PBEsol on r2SCAN+rVV10 geometries gives an orthorhombic (Pca2_1) ZrO2(001) ferroelectric capacitor with N-terminated TiN(111) electrodes at zero bias (monodomain film of 8 cation layers, rocksalt TiN electrodes strained to the film lattice, sharp interfaces, P relative to cubic fluorite) (remark: the same calculation in r2SCAN+rVV10 missed its lab check; an electrode reconstructed; includes any change in the interface's bonding) a ΔΦ_B for electrons (P away from electrode − P toward electrode) of -1.52 eV.
transition-state theory on ωB97M-V//r2SCAN+rVV10 predicts that the reaction O-H* + ZrCl4 → O-ZrCl3* + HCl (first ligand exchange) on hydroxylated monoclinic HfO2(-111), with 2.3 terminal OH and 2.3 bridging OH per nm² (1.31 nm² cell) (remark: r2SCAN+rVV10 missed its lab check on barriers; a lower path may exist; other bonds change too) has a common logarithm of the rate constant in s⁻¹ for the adsorbed reactant to cross the barrier at 100 °C of -3.0, a common logarithm of the rate constant in s⁻¹ for the adsorbed reactant to cross the barrier at 200 °C of 0.4, a common logarithm of the rate constant in s⁻¹ for the adsorbed reactant to cross the barrier at 300 °C of 2.6 and a common logarithm of the rate constant in s⁻¹ for the adsorbed reactant to cross the barrier at 400 °C of 4.1.
r2SCAN + harmonic transition-state theory on rescaled RPBE geometries and vibrations gives I diffusing interstitially in Ni (space group Fm-3m) (ferromagnetic, at equilibrium the I atom replaces a Ni atom, which is pushed out of its site) (remark: not checked against measurements; the lowest interstitial has a host atom off its site, which may take a high barrier to reach; in the undisturbed crystal it would dissolve less, bind to vacancies more strongly and perhaps move faster; the small cell strains the interstitial, raising its energy; the small cell strains the saddle, raising its energy; this functional tends to overestimate metals' moments; most of the impurity would be trapped at vacancies, so a measured diffusivity would be lower) a common logarithm of the diffusion constant in m² s⁻¹ at 100 °C of -20.2, a common logarithm of the diffusion constant in m² s⁻¹ at 400 °C of -14.7, a common logarithm of the diffusion constant in m² s⁻¹ at 800 °C of -12.2, an activation energy for diffusion from the Arrhenius slope at 400 °C of 0.91 eV and a log₁₀ of the diffusivity prefactor in m²/s at 400 °C of -7.9.
LAK on r2SCAN geometries gives a Zn atom (with a share of the trapped electrons; neighbours O at 1.89, 1.93 and 2.18 Å; nearest metal Ga at 2.40 Å; 4.86 Å from the defect) at interstitial H (charge -1; as a hydroxyl; nearest metals Zn at 2.4 Å, Ga at 2.4 Å, Zn at 2.4 Å, Zn at 2.6 Å and Ga at 3.2 Å) in amorphous Ga-Zn oxide (Ga:Zn = 1:1) (remark: such values missed their lab check; a learned potential made the glass; metals trap two of the electrons; includes a lasting rearrangement of the glass) a ⁶⁷Zn quadrupole coupling constant (C_Q) of 28.6 MHz and a η_Q of 0.39.
G0W0@ωB97X-D3(BJ)//ωB97X-D3(BJ) gives gaseous Au(CNMe) (name: (methyl isocyanide)gold) (remark: not checked against measurements) an ionisation energy of occupied level 1, counted from the highest, degenerate levels grouped of 6.2 eV, an ionisation energy of occupied level 2, counted from the highest, degenerate levels grouped of 9.1 eV, an ionisation energy of occupied level 3, counted from the highest, degenerate levels grouped of 9.5 eV, an ionisation energy of occupied level 4, counted from the highest, degenerate levels grouped of 10.0 eV, an ionisation energy of occupied level 5, counted from the highest, degenerate levels grouped of 10.3 eV and an ionisation energy of occupied level 6, counted from the highest, degenerate levels grouped of 13.7 eV.
ωB97M-V/SMD//B3LYP-D4 gives the aqueous cleavage of the Si-Br bond of Si(SiH3)3-Br (a cluster model of silicon after a halogen's etch) by HO2⁻ (keeping its O-O bond) (3 further explicit waters, etchant at 1 mol/L, associative path) (remark: this method missed its lab check; rough, as its top isn't a saddle) an activation free energy at 25 °C (largest rise from the reactants or any earlier minimum) of 18.0 kJ/mol, a common logarithm of the transition-state theory (TST) rate per bond per second in 1 molar etchant at 25 °C of 9.6 and a log10 of the bimolecular Eyring rate constant per bond (L mol⁻¹ s⁻¹, 25 °C, dilute limit) of 9.6.
transition-state theory with Eckart tunneling on PBE0-D3(BJ)//ωB97X-D3(BJ) predicts that the metathesis reaction W(CH3)6 + SiH2Cl2 → W(CH3)5Cl + SiH2ClCH3 in the gas phase (remark: not checked against measurements) has a decadic logarithm of the reaction rate constant in cm³ per molecule per second at 100 °C in the high-pressure limit of -35.0, a decadic logarithm of the reaction rate constant in cm³ per molecule per second at 200 °C in the high-pressure limit of -31.1, a decadic logarithm of the reaction rate constant in cm³ per molecule per second at 300 °C in the high-pressure limit of -28.5 and a decadic logarithm of the reaction rate constant in cm³ per molecule per second at 400 °C in the high-pressure limit of -26.6.
r2SCAN+rVV10 on rescaled r2SCAN geometries predicts that bromine trapped by the ruthenium vacancy in Ru2Al3 (space group I4/mmm) (Br with 4 Ru and 5 Al neighbors, one Al leaving its site to form the antisite Al_Ru, incl. vacancy formation, μ_Br from Br2(g), μ_Ru from pure Ru) (remark: not checked against measurements) has a heat of solution without zero-point correction of 4.21 eV and an energy of solution corrected for zero-point vibrations using r2SCAN frequencies of 4.24 eV.
r2SCAN gives an O atom (bonded to 1 In, 1 Ga and 1 Zn; 3.02 Å from the defect) at interstitial H (charge +1; as a hydroxyl; nearest metals Zn at 2.3 Å, Zn at 2.4 Å, Ga at 2.4 Å, Ga at 2.5 Å and In at 3.0 Å) in amorphous In-Ga-Zn-O (In:Ga:Zn = 2:3:1) (remark: not checked against measurements; a learned potential made the glass; without the cell's charged background, about 0.2 eV higher per unit of positive charge; with the core hole its sign may differ) an O 1s binding energy shift without final-state effects, relative to the O average in the defect-free film of -0.18 eV and an O 1s BE shift (initial state only, same atom, defective minus pristine) of 0.06 eV.
r2SCAN with half a core hole predicts that the O atom (of those within 4 Å) whose 1s level changes most at an O vacancy (charge +2) in amorphous In-Ga-Zn-O (In:Ga:Zn = 1:1:2) (remark: such values missed their lab check; a learned potential made the glass; some sites aren't minima in HSE06; most sites include a lasting rearrangement of the glass) has an O K-edge absorption onset averaged over the 3 sites bonded to 2 In and 2 Zn (0.25 Mb threshold, 1 eV broadening, calibrated to the measured ZnO peak) of 531.54 eV, an onset energy E_onset of the O K absorption edge at 0.25 Mb (average of the 3 sites with a first coordination shell of 1 In, 1 Ga and 1 Zn, 1 eV broadening, calibrated against the measured ZnO peak) of 531.48 eV, an onset energy E_onset of the O K absorption edge at 0.25 Mb (average of the 5 sites with a first coordination shell of 1 In, 1 Ga and 2 Zn, 1 eV broadening, calibrated against the measured ZnO peak) of 531.81 eV, a spectral center of mass of the oxygen K-edge XAS within 528–548 eV, after 1 eV broadening and alignment to the measured ZnO peak, mean over 35 sites of 538.72 eV, a center of gravity of the O K-edge absorption spectrum between 528 and 548 eV (broadened by 1 eV, calibrated against the measured peak of ZnO, lowest of 35 sites) of 538.17 eV and a centre of gravity of the oxygen K-edge X-ray absorption from 528 to 548 eV, with 1 eV broadening and the energy scale set by the measured ZnO peak, largest of 35 site values of 539.37 eV.
PBEsol gives a single Pb_ad on clean Al2O3(0001) (α phase) (remark: the same calculation in r2SCAN+rVV10 missed its lab check on metal adatoms) an adatom binding energy relative to the free atom (negative = bound) of -1.805 eV.
HSE06 gives an Al-on-Si substitution next to a Cl-on-C substitution (Al_Si–Cl_C) in 4H-SiC (4H polytype, charge -1, spin 1/2, on the hexagonal site of C and the quasi-cubic site of Si, about C1 symmetry, nucleus: C with 4 Si at 1.83 to 1.90 Å, 1.83 Å from the atom with the most spin) an A_iso(¹³C) of 26.5 MHz, a dipolar ¹³C hyperfine coupling constant T (A∥ = a_iso + 2T) of 2.23 MHz, a spin-up minus spin-down electron count in the atom's Voronoi cell of 0.033 electrons, a l = 0 projected spin population in the atom's PAW sphere of 0.004 electrons and a spin-up minus spin-down p occupation in the atom's PAW sphere of 0.006 electrons.
r2SCAN gives an ordered alloy with Te substituting for 1 of 16 Mo atoms in Mo (space group Im-3m) (Mo15Te cell in Pm-3m, no net charge, uniaxial-stress tension in [100], other stress components zero) a true tensile stress at 13.4% strain of 23.6 GPa, a true tensile stress at 15% strain of 23.3 GPa and a true tensile stress at 17.5% strain of 20.6 GPa.
RPBE on rescaled rev-vdW-DF2 geometries gives Zr in place of one Co atom 0.1 Å below the Co/Si-terminated CoSi(100) surface (remark: the same calculation in rev-vdW-DF2 missed its lab check on pure metals) a segregation energy relative to the equivalent site 4.3 Å below the surface (negative if this site is favored) of -2.54 eV.
rev-vdW-DF2 gives the dissociation of adsorbed HCHO into adsorbed HCO and H on Ir(100) (remark: this method missed its lab check) an activation energy (E_a) relative to the adsorbed reactant state of 0.00 eV and an energy of the activated complex relative to the reactant in the gas phase of -1.48 eV.
PBEsol ΔSCF on r2SCAN+rVV10 geometries gives a C atom (in C8H21N2Si; bonded to 2 H, N and C; C-N 1.46 Å, C-C 1.52 Å; one of 2 alike) of reacted SiH2(NEt2)2 (split into C8H21N2Si (on W) and H (on W)) on clean W(110) (adsorbed at a surface density of 0.67 × 10¹⁴ per cm²) (remark: not checked against measurements; other products may be lower; the hole is probably overscreened in this small cell; a charge-transfer final state, so the main line may lie higher) a core-level C 1s binding-energy shift (relative to C bonded to 2 H, N and C in gaseous SiH2(NEt2)2, after adding the adsorbate-free surface's work function) of -0.30 eV.
HSE06 gives a Mg-on-B substitution next to a N-site vacancy (Mg_B–V_N) in BN (space group F-43m) (lowest formation energy configuration for each q) (remark: not checked against measurements) an algebraically smallest eigenvalue of P_ij, the elastic dipole tensor, in the +1 charge state with E_F at the valence-band edge (positive if the crystal expands) of 11.8 eV, an intermediate principal value of the elastic dipole tensor (positive = expansive) for charge state +1, Fermi level at the VBM of 23.2 eV and a maximum principal elastic dipole, charge +1, E_F − E_VBM = 0 (positive for expansion) of 23.2 eV.
optB86b-vdW on r2SCAN geometries gives vacancy-mediated migration of Ta in IrAl (space group Pm-3m) (replacing iridium, with an iridium-site vacancy as its partner) (remark: the same calculation in r2SCAN missed its lab check; an upper bound) an E_a for diffusion at constant c_v of 4.43 eV.
PBEsol ΔSCF on HSE06 geometries predicts that a Si atom (bonded to 2 N at 1.79 to 1.82 Å, 1 Si at 2.33 Å and 1 Ga at 2.40 Å; 1.1 Å from the defect's centre; 1.6 Å into the amorphous Si3N4 from the interface at the metal face (0001) of Al0.25Ga0.75N) at an N vacancy (charge -1; 1.2 Å into the amorphous Si3N4 from the interface at the metal face (0001) of Al0.25Ga0.75N) in a stack of slab of Al0.25Ga0.75N with Si3N4-covered polar faces (remark: atoms' shifts narrowly missed their lab check; one small model of the interface; the frozen core made Si's shifts 12% too large in test molecules) has a Si 2p chemical shift relative to the same atom in the absence of the defect of -1.44 eV, an initial-state term of ΔE_B(Si 2p) relative to the same atom in the defect-free model of -0.78 eV and a final-state contribution to the Si 2p core-level shift relative to the same atom without the defect of -0.66 eV.
r2SCAN+rVV10 predicts that a free-standing slab model of the anatase (I41/amd) TiO2 (101) surface containing 6 cation layers (2×1 cell with bare faces: 1 Mg substituted for Ti, 1 V_O, 39 Å² cell, dopant layer = 2nd cation layer from the surface) (remark: this method missed its lab check) has a Mg dopant segregation energy from the center of the film (negative favors segregation) of -0.102 eV per Mg.
rev-vdW-DF2 predicts that a 5-atom Sn nanocluster on the Si(100)-(2×1) surface whose dimer atoms are each terminated by one H (lowest-lying isomer found, unreacted with the support) (remark: the same calculation in r2SCAN+rVV10 missed its lab check; rests on an intact structure that is metastable against reacting with the surface) has an E_3 + E_2 − E_N (adsorbed clusters, N the total number of atoms) of 2.44 eV.
HSE06 on r2SCAN geometries gives an In atom (bonded to 6 O; 3.09 Å from the defect) at interstitial H (charge -1; as a hydroxyl; nearest metals Zn at 2.5 Å, In at 2.6 Å, In at 2.6 Å, In at 2.7 Å and In at 3.1 Å) in amorphous In-Zn oxide (In:Zn = 5:1) (remark: such values missed their lab check, which had only other elements; a learned potential made the glass; it may ionize in a larger cell; metals trap two of the electrons, and in HSE06 such forms are almost never as stable as charge +1; includes a lasting rearrangement of the glass) a nuclear quadrupole interaction constant C_Q(¹¹⁵In) of -301 MHz.
RPBE//rev-vdW-DF2 predicts that the conversion of adsorbed CH3CH(CH3)OH to adsorbed CH3CH(CH3)O plus adsorbed hydrogen on Ru(0001) covered beforehand by 1.3 DMPD per nm² (1.59 nm² cell, dmpd: 2,4-dimethylpentadienyl) (remark: the clean surface's cell may differ in width) has an E_TS(covered) − E_TS(clean), both relative to the gas phase of 0.04 eV.
r2SCAN+rVV10 predicts that the reaction Te-O + NH3 → Te-NH2 + H-O of one molecule with one Te-O bond in TeO2 in non-crystalline form (before the reactant molecule is introduced, at a 1.99 Å bond chosen as representative, target Te bound to 4 O, leaving-group O shared by 2 Te with a bridging angle of 126°) (remark: a learned potential made the glass) has a Bader atomic charge Q of the attacked tellurium centre of 2.36 e and a partial charge (Bader) on the leaving O of -1.16 e.
PBEsol gives a substitutional Hf atom (Hf_Ta) in bcc Ta (remark: this method missed its lab check) a diagonal component of the isotropic elastic dipole tensor, P_11 = P_22 = P_33 (positive for lattice expansion) of 4.0 eV.
r2SCAN predicts that polar orthorhombic (Pca21) ZrO2 with La on 6.25% of the cation sites and compensating vacancies on 1.56% of the O sites ((001) film at 0% biaxial strain, one quasi-random Zr30La2O63 cell, uniform polarization reversal through the tetragonal structure) (remark: the same calculation in r2SCAN+rVV10 missed its lab check; real films switch at far lower fields) has an intrinsic coercive field from the maximum slope of the switching path, forward of 9.6 MV/cm and an intrinsic coercive field from max. dE/dP along the path, backward switching of 5.5 MV/cm.
ωB97M-V//ωB97X-D3(BJ) gives the protonolysis reaction GeH2Cl2(g) + H2(g) → GeH3Cl(g) + HCl(g) (remark: this method missed its lab check on activation energies) an enthalpy of activation at 298 K (singlet pathway, from separated reactants) of 206.0 kJ/mol.
r2SCAN with half a core hole predicts that an O atom (neighbours Ga at 1.92 Å (which has 4 O), In at 2.19 Å (6 O), In at 2.21 Å (5 O), In at 2.43 Å (6 O); 2.69 Å from the defect) at an O vacancy (charge +2; the missing O was bonded to 3 In and 1 Zn; nearest metals In at 2.2 Å, Zn at 2.4 Å, In at 2.4 Å, In at 2.5 Å and Zn at 2.8 Å) in amorphous In-Ga-Zn-O (In:Ga:Zn = 2:1:3) (remark: such values missed their lab check; a learned potential made the glass) has an O K-edge absorption onset shift relative to the same atom without the defect of 0.01 eV and a centre-of-gravity shift of the O K-edge absorption spectrum with respect to the same atom in the defect-free cell of -0.52 eV.
harmonic transition-state theory on optB88-vdW//rev-vdW-DF2 gives the reaction Rh(CH2CHCHCH2)(Cp)* → Rh(cyclo[CCHCHCHCH])(CH2CHCHCH2)* + H* on Rh(100) (remark: the same calculation in rev-vdW-DF2 missed its lab check on barriers; it probably has a faster way to split) a base-10 logarithm of the reactive sticking coefficient at 300 °C of 0.0.
r2SCAN+rVV10 gives Re ad-cluster of 3 atoms on Cu(100) (most favorable stacked or standing-up configuration) a shortest Re-Re internuclear distance in the cluster of 2.28 Å, a shortest adsorbate–Cu(surface) distance of 2.48 Å, a Σq_Bader over the cluster atoms of 0.26 e, a net spin magnetisation of the cluster by Hirshfeld partitioning of 0.7 Bohr magnetons and an adhesion energy from a single-point free-cluster reference at the supported geometry (positive if bound) of 7.65 eV.
RPBE + transition-state theory with a kT/h prefactor predicts that a dangling-bond center P2O≡In• near the interface between Al2O3 and an In-terminated InP(001) substrate (0.4 Å into the InP from interface 2, the lower cation-terminated (001) face of InP against Al2O3, total charge 0, reaction: In-H + H2O → In-OH + H2) (remark: one path at one site in one model; an end point may not be fully relaxed; not checked against measurements) has a log10 k_r (s⁻¹, ZPE-corrected, T = 125 °C) of -3.8 and a log10 k_r (s⁻¹, ZPE-corrected, T = 400 °C) of 3.2.
r2SCAN+rVV10 gives the reaction OH* + HCOOH → O2CH* + H2O (surface group's replacement) on hydroxylated anatase TiO2(001), with 4.7 terminal OH per nm² (1.28 nm² cell) a Ti-O bond length of the newly formed bond in the product of 2.05 Å.